Simulation summary

| compound | system | method | remark | result |
|---|---|---|---|---|
| Nb at the Σ17 (530)[001] symmetric tilt boundary in bcc Mo | areal solute density 1/0.87 nm⁻² | r²SCAN | not checked against measurements | E(solute at its as-cleaved free-surface site) − E(solute on a substitutional site in bulk Mo) -0.14 eV |
| Sn at the coincidence interface of Mo(001) with TiN(001) | one solute atom per 0.79 nm², matched at 8:9 surface cells, rotated by 45°, TiN strained by -0.7% and -0.7% | r²SCAN | not checked against measurements; an idealized interface, with no sites tried inside the TiN | surface segregation energy, substitutional solute in bulk Mo to the Mo fracture surface, negative if bound -2.98 eV |